First-principles data

1. VAmO4 (Fddd): r2SCAN mean Bader charge (Am) 2.23 e, mean Bader charge (V) 2.25 e, mean Bader charge (O) -1.12 e
2. GaCuCoNb (F-43m): r2SCAN energy above hull 135 meV/atom, cohesive energy 4.63 eV/atom, density 8.90 g/cm³
3. YCe2Cs3Se6 (C2/m): r2SCAN+rVV10 shifted to the HSE06 gap onset of direct absorption at 1 per μm 3.24 eV, calculated onset above band gap 0.41 eV, onset of direct absorption at 10 per μm 5.02 eV, direct absorption at 589 nm 0.00 per μm, efficiency of an ideal solar cell 0.5 μm thick by direct absorption 1.7 %
4. Bi3IrBa (Pmn2_1): r2SCAN+rVV10 states at Fermi level with spin-orbit coupling 0.63 per eV per atom
5. C6H9ClN2O6P2 (P-1): r2SCAN+rVV10 electron density of states mass 9.8 m_e, effective density of conduction states at 300 K 7.7e+20 per cm³, distance to the next conduction band 0.21 eV, hole mass 5.7 m_e, hole density of states mass 5.4 m_e, effective density of valence states at 300 K 3.1e+20 per cm³
6. Al2ZnPt2 (P4/mbm): r2SCAN nearest neighbours (Pt–Al) 2.54 Å, nearest neighbours (Pt–Zn) 2.73 Å
7. Zn2LaCsBr8 (R-3): r2SCAN+rVV10 energy above hull 49 meV/atom, cohesive energy 3.27 eV/atom, density 4.36 g/cm³
8. CoPuBC (P4/nmm): r2SCAN net magnetic moment 1.03 μB/atom
9. Rh4ZrCa3 (P4/mmm): r2SCAN formation energy -0.50 eV/atom
10. iridium (Ir) (P6_3/mmc): r2SCAN (remark: metallic, and in good metals electrons carry most of the heat) electronic thermal conductivity by Wiedemann Franz at 300 K 92 W/(m K), bulk over shear modulus 1.81, longitudinal sound speed 5.41 km/s, transverse sound speed 3.05 km/s, mean sound speed 3.39 km/s, Debye temperature 417 K, minimum lattice thermal conductivity 1.1 W/(m K); vs experiment: Ir (Fm-3m): longitudinal speed of sound = 5.38 km/s (298 K); Ir (fcc): Debye temperature = 420 K (approximate); Ir (fcc, Fm-3m): transverse speed of sound = 3050 m/s
11. FeNaRb2OF5 (I4mm): r2SCAN+U mean Bader charge (Rb) 0.90 e, mean Bader charge (Na) 0.91 e, mean Bader charge (Fe) 2.08 e, mean Bader charge (O) -0.87 e, mean Bader charge (F) -0.78 e
12. Cu7SrF12 (Immm): r2SCAN+U net magnetic moment 0.15 μB/atom
13. AlMgBa2 (Cmcm): r2SCAN log moment slope with log volume 1.73, hydrostatic bulk modulus 22.2 GPa
14. In2ZnCu2S5 (Cm): r2SCAN shifted to the HSE06 gap calculated onset above band gap 0.10 eV, onset of direct absorption at 10 per μm 2.57 eV, direct absorption at 589 nm 6.3 per μm, efficiency of an ideal solar cell 0.5 μm thick by direct absorption 29.8 %
15. Rh2YB2 (Fddd): r2SCAN plasma frequency 3.89 eV, rms Fermi velocity 4.60 ×10⁵ m/s, resistivity times mean free path 16.0 ×10⁻¹⁶ Ω m², lowest plasma frequency 3.03 eV, highest plasma frequency 5.05 eV, resistivity times mean free path along best axis 9.82 ×10⁻¹⁶ Ω m²
16. CoCr3P6Te2O24 (P1): r2SCAN+U bulk modulus 58 GPa
17. C5NCl5 (Pc): r2SCAN+rVV10 shear modulus 6.6 GPa, Young's modulus 17.1 GPa, Poisson ratio 0.29, density 2.12 g/cm³, hydrostatic bulk modulus 12.9 GPa, universal anisotropy index 3.2
18. Mo2VS4 (C2/m): HSE06 electron mass in the lightest direction 0.42 m_e, electron mass in the heaviest direction 7.1 m_e, electron density of states mass 2.2 m_e, effective density of conduction states at 300 K 8e+19 per cm³, hole mass 2.0 m_e, hole mass in the lightest direction 1.2 m_e
19. V2O4B (P2_1/c): HSE06 sizes of the largest moments within atomic spheres (V) 1.89 μB
20. BiNdNa2S4 (P2/m): r2SCAN nearest neighbours (Bi–S) 2.83 Å, nearest neighbours (Nd–S) 2.84 Å, nearest neighbours (Na–S) 2.94 Å
21. BiSr3O6 (R-3): r2SCAN mean Bader charge (Sr) 1.62 e, mean Bader charge (Bi) 2.60 e, mean Bader charge (O) -1.24 e
22. PtAgBa2O6 (I4/m): r2SCAN formation energy -1.47 eV/atom
23. HoZn3P3 (P63/mmc): r2SCAN electrons per atom (filled shells, Ho 5d) 2.1, electrons per atom (filled shells, Zn 3d) 10, band centre from the valence band top (filled shells, Zn 3d) -7.55 eV, electrons per atom (filled shells, P 3p) 4.5, band centre from the valence band top (filled shells, P 3p) -3.22 eV
24. CaSr3Se4 (Cmmm): r2SCAN+rVV10 gap slope with pressure -45.5 meV/GPa, calculated gap slope with log volume 2.20 eV, calculated least direct gap slope with log volume 2.19 eV, hydrostatic bulk modulus 48.3 GPa
25. MgLaSb2 (P4/nmm): r2SCAN+rVV10 mean Bader charge (La) 1.43 e, mean Bader charge (Mg) 1.52 e, mean Bader charge (Sb) -1.47 e
26. InGeTaO6 (P-31c): HSE06 calculated band gap 4.76 eV
27. Al9Pd2Y3 (Immm): r2SCAN formation energy -0.67 eV/atom
28. Ga2Se2S (Cc): r2SCAN shifted to the HSE06 gap calculated onset above band gap 0.13 eV, onset of direct absorption at 10 per μm 3.60 eV, direct absorption at 589 nm 0.00 per μm, efficiency of an ideal solar cell 0.5 μm thick by direct absorption 8.3 %
29. ZnBaAs (C2/m): r2SCAN+rVV10 formation energy -0.89 eV/atom
30. TiSb3S8 (R-3m): r2SCAN+rVV10 plasma frequency 2.91 eV, rms Fermi velocity 5.45 ×10⁵ m/s, resistivity times mean free path 32.5 ×10⁻¹⁶ Ω m², lowest plasma frequency 1.06 eV, highest plasma frequency 3.49 eV, resistivity times mean free path along best axis 22.8 ×10⁻¹⁶ Ω m²
31. Sr2Pd5Au12 (R-3m): r2SCAN nearest neighbours (Pd–Au) 2.73 Å, nearest neighbours (Pd–Pd) 2.75 Å, nearest neighbours (Sr–Pd) 3.24 Å
32. Na2FrPS4 (I-42m): r2SCAN+rVV10 electrons per atom (filled shells, P 3p) 2.8, electrons per atom (filled shells, S 3p) 4.9, band centre from the valence band top (filled shells, S 3p) -1.68 eV